compound & space group & functional & minimum of the magnetic-ion character at the VBM and at the CBM (DMFT, 0 if gapless or if the gap is set by a wide band) [%] \\
\hline
Co$_8$Ni$_3$Cu$_3$ & P-6m2, No. 187 & PBEsol+DMFT at 600 K with a fixed double counting & 0.0 \\